First-principles data

Ti$_{8}$C$_{5}$ (R$\bar{3}$m) (-3.6% biaxial strain in the (0001) plane) was studied in PET-OMat-S (machine-learned potential), where its energy relative to the unstrained structure equals 42.62 meV/atom and its average in-plane stress (tensile positive) equals -16.13 GPa.
Within PBE, Mn5Ge3 (P63/mcm) is found to have a formation energy from the elements of -0.09 eV atom⁻¹.
Within PBE, MnNiO$_{2}$ (Fd$\bar{3}$m) (remark: not the ground state; doubtful) is found to have a formation energy from the elements of -0.81 eV atom⁻¹.
Within LDA, ordered W$_{0.5}$Mo$_{0.5}$N (Pmm2) is found to have a frequency of the lowest Γ-point optical mode (negative values denote imaginary frequencies) of 119.8 cm⁻¹.